DFT results

Task: estimate the LDA result for polar Pca2₁ HfO$_2$ containing Yb on 12.5% of cation sites together with compensating O-site vacancies on 3.12% of O sites (mechanically free, single SQS configuration Hf$_{28}$Yb$_4$O$_{62}$, uniform polarization flip, spacer layers turn polar and polar layers turn into spacers) (remark: the same calculation in r2SCAN+rVV10 missed its lab check; real films switch at far lower fields).
Answer: intrinsic coercive field from the maximum slope of the switching path, forward 7.8 MV/cm and intrinsic E$_c$ from the steepest slope of the path (backward) 3.8 MV/cm

Task: estimate the HSE06 (partly with r2SCAN force constants) + T-matrix and Boltzmann transport result for Au substituting for C (Au$_{\mathrm{C}}$) in 4H-silicon carbide (4H phase, 1×10²⁰ cm⁻³ defects on C h sites, charge state +3, without free-carrier scattering) (remark: the same calculation in r2SCAN missed its lab check on dopants that give free carriers; from a small supercell, whose images affect the defect strongly).
Answer: mode-averaged phonon scattering rate at 2 THz due solely to defect-induced mass disorder 5.2 ns⁻¹, mode-averaged phonon scattering rate at 3 THz due solely to defect-induced mass disorder 70 ns⁻¹, mode-averaged phonon scattering rate at 4 THz due solely to defect-induced mass disorder 840 ns⁻¹, mode-averaged phonon scattering rate at 6 THz due solely to defect-induced mass disorder 130 ns⁻¹, mode-averaged phonon scattering rate at 8 THz due solely to defect-induced mass disorder 63 ns⁻¹ and mode-averaged phonon scattering rate at 12 THz due solely to defect-induced mass disorder 80 ns⁻¹

Q: What does scalar-relativistic MP2 give for the Al + Mn system (two neutral atoms in free space) (lowest state found, referenced to the free atoms) (remark: not checked against measurements)?
A: The interaction potential at an internuclear distance of 2 Å is 1.829 eV and the interaction potential at an internuclear distance of 2.2 Å is 0.748 eV.

Task: estimate the r2SCAN result for an Al atom (bonded to 5 O at 1.73 to 2.00 Å; 4.1 Å into the amorphous Al2O3 from the electrode's outer plane) in a stack of Pt(111)/a-Al$_2$O$_3$/Pt(111) (remark: one small model of the interface).
Answer: ground-state Bader charge of Al 2.58 e and screening charge (electrons gained) on the core-hole atom in bands within roughly 1 eV of E$_F$ 0.00

Q: What does PBEsol ΔSCF on r2SCAN+rVV10 geometries give for a surface Rh atom (bonded to 9 Rh, and to C and W of the adsorbate; 0.2 Å above the adsorbate-free surface's top heavy atom; one of 2 alike) beside reacted W(CO)6 (split into C4O4W (on Rh) and 2 × CO (on Rh)) on bare (111)-oriented rhodium surface (at a coverage of 1.01/nm²) (remark: its lab check passed, but had no case like this; other products may be lower)?
A: The Rh 3d5/2 core-level binding energy (CLBE, Fermi-level reference, aligned to one measured peak) is 306.96 eV and the binding energy offset of the rhodium 3d5/2 photoemission peak from the substrate's own peak is -0.26 eV.

Q: What does r2SCAN give for a Ga atom (bonded to 4 O at 1.83 to 1.87 Å) in amorphous In-Ga-Zn oxide (In:Ga:Zn = 2:1:3) (defect-free, quenched sample 1) (remark: such values missed their lab check; a learned potential made the glass)?
A: The C_Q(⁷¹Ga) is 11.6 MHz and the η (EFG) is 0.57.

Q: What does transition-state theory on RPBE with r2SCAN+rVV10's prefactor give for a single Ru adatom on Ag(1 ML, pseudomorphic)/Mo(110) (remark: not checked against measurements; the clean slab's structure differs between functionals; the added element's arrangement is assumed)?
A: The hopping rate per path in the easiest direction at 25 °C is 1.8e+08 s⁻¹, the hopping rate per path in the easiest direction at 100 °C is 1.2e+09 s⁻¹, the hopping rate per path in the easiest direction at 250 °C is 1e+10 s⁻¹ and the hopping rate per path in the easiest direction at 400 °C is 3.5e+10 s⁻¹.

Q: What does r2SCAN give for GaAs (space group F-43m) (in hydrostatic tension)?
A: The elastic strain energy per atom at an average linear strain of 12% is 438.6 meV per atom, the elastic strain energy per atom at an average linear strain of 14% is 559.2 meV per atom, the elastic strain energy per atom at an average linear strain of 16% is 684.7 meV per atom and the elastic strain energy per atom at an average linear strain of 18% is 813.0 meV per atom.

Task: estimate the harmonic transition-state theory on rev-vdW-DF2 result for NH_ads → H_ads + N_ads on NiSi(111), Ni/Si-terminated (remark: this method missed its lab check on barriers).
Answer: log10 of the rate constant of the forward reaction in s⁻¹ at 200 °C -1.1, log10 of the rate constant of the forward reaction in s⁻¹ at 300 °C 1.4, log10 of the rate constant of the forward reaction in s⁻¹ at 400 °C 3.1 and log10 of the reverse rate constant in s⁻¹ at 300 °C, per site at unit coverages 2.1

Q: What does r2SCAN+rVV10 give for a 5-atom cluster of manganese on an α-cristobalite SiO$_2$(101) slab terminated with 4.9 single silanols nm⁻² (most favorable lying-down configuration) (remark: the program warned about an electronic state; the flat form isn't level)?
A: The min. d(Mn–Mn), intracluster is 2.57 Å, the d$_{min}$(O_surf) is 2.18 Å, the cluster net charge from Bader analysis is 0.34 e, the net Hirshfeld spin moment of the cluster is 12.8 Bohr magnetons and the cluster–support adhesion energy, E$_{adh}$ (gas-phase cluster fixed in the adsorbed geometry as reference, positive for binding) is 1.27 eV.

Task: estimate the r2SCAN+rVV10 result for the reaction O(surface) + 2 HF(g) → 2 F(surface) + H2O(g) on restructured pre-fluorinated m-HfO$_2$(-111) carrying F, after O-to-F exchange of 1.5 O nm⁻² at 2 F per O removed (in-plane supercell area: 1.31 nm2) (remark: not checked against measurements; a rebuilt layer, which a real surface needn't reach).
Answer: mean energy of reaction for building up this coverage from zero -1.32 eV and coverage-averaged reaction energy, 0.8 nm⁻² → this coverage -1.33 eV

Q: What does HSE06 + Boltzmann transport with a constant mean free path give for Ir5Sn7 (space group I4mm) (r2SCAN structure) (remark: the same calculation in r2SCAN missed its lab check)?
A: The apparent charge-carrier density from the modulus of the mean Hall constant at 295 K is 0.498 ×10²² cm⁻³ and the Hall mobility μ$_H$ at 295 K per nanometer of mean free path is 3.78 cm² V⁻¹ s⁻¹.

Q: What does r2SCAN ΔSCF give for an O atom (bonded to 1 Ti at 1.83 Å and 1 Ta at 1.86 Å with an angle of 121°; 1.8 Å into the amorphous Ta2O5 from the electrode's outer plane) in a stack of TiN(001)/a-Ta$_2$O$_5$/TiN(001) (+5.2 O/nm²) (remark: atoms' shifts narrowly missed their lab check; one small model of the interface; the oxide's binding energies are probably too high)?
A: The O 1s core-electron binding energy (CEBE) from the Fermi level, with one-line calibration to experiment is 529.75 eV.

Task: estimate the HSE06 on r2SCAN geometries result for an O atom (bonded to 4 Zn; 3.97 Å from the defect) at interstitial H (charge -1; as H on metal; nearest metals Ga at 1.6 Å, Zn at 2.4 Å, Ga at 3.0 Å, Ga at 3.2 Å and Zn at 3.3 Å) in amorphous Ga-Zn oxide (Ga:Zn = 1:1) (remark: such values missed their lab check; a learned potential made the glass; usually not the lowest form at this charge).
Answer: C_Q(¹⁷O) -2.79 MHz

Q: What does r2SCAN give for an In atom (bonded to 5 O and 1 H; to 6 O without the defect; 1.89 Å from the defect) at an O vacancy holding one H (charge -1; as H on metal; the missing O was bonded to 2 In, 1 Ga and 1 Zn; nearest metals In at 1.8 Å, In at 1.9 Å, In at 2.7 Å, In at 3.3 Å and Ga at 3.6 Å) in amorphous InGaZnO_x (In/Ga/Zn molar ratio 5/1/3) (remark: not checked against measurements; a learned potential made the glass; it may ionize in a larger cell; metals trap two of the electrons, and in HSE06 such forms are almost never as stable as charge +1; without the cell's charged background, about 0.2 eV higher per unit of positive charge; with the core hole its sign may differ)?
A: The In 1s binding energy shift in the initial-state approximation, relative to the In mean in the pristine film is 0.50 eV and the initial-state In 1s core-level binding energy shift relative to the same atom in the defect-free structure is 0.12 eV.

Task: estimate the ωB97X-D3(BJ) result for the gas-phase protolysis SiH3N(CH3)2 + HCl → SiH2ClN(CH3)2 + H2.
Answer: activation entropy at 298 K and 1 bar relative to the separated reactants on the singlet surface -147.4 J/(mol K) and zero-point energy of the singlet transition state relative to the separated reactants 5.6 kJ/mol